ordered GaSe0.25S0.75 (P3m1), neutral V_S (site 2 of 3), (0001) biaxial strain ε = -0.8%, 32-atom cell, relative to the pure elements
functional: MACE-MPA-0 (machine-learned potential)
remark: doubtful: it includes the strain energy of another functional's geometry
defect formation energy: 2.65 eV

AlAs (Cmc2_1), neutral V_As, (10-10) biaxial strain ε = -1%, 32-atom cell, Al-rich limit
functional: DFT (LDA)
remark: doubtful: it includes the strain energy of another functional's geometry
defect formation energy: 3.17 eV

Ge3N4 (I-43d), neutral F interstitial, 28-atom cell, Ge-rich
functional: SevenNet-0 (machine-learned potential)
defect formation energy: 1.28 eV

rock-salt NTi, neutral V_Ti, 32-atom host supercell, N-rich regime
functional: DFT-PBE
defect formation energy: -0.07 eV

ordered Ga0.5Al0.5P (Pm), neutral Al_P (site 4 of 6), 24-atom cell, μi = μi(pure element)
functional: DFT-PBEsol
remark: doubtful
defect formation energy: 3.64 eV

HfN3Zr2 (P2/m), neutral N_i, 24-atom cell, μi = μi(pure element)
functional: DFT (LDA)
remark: doubtful: it includes the strain energy of another functional's geometry
defect formation energy: 1.79 eV

CHf2N (R-3m), neutral V_N, 28-atom cell, μi = μi(pure element)
functional: PET-MAD-S 1.6 (machine-learned potential)
defect formation energy: 3.72 eV

HfMg4O8Zr (C2/m), neutral Hf_Mg (4-fold site), 28-atom cell, μi = μi(pure element)
functional: rev-vdW-DF2
remark: doubtful: it includes the strain energy of another functional's geometry
defect formation energy: 2.13 eV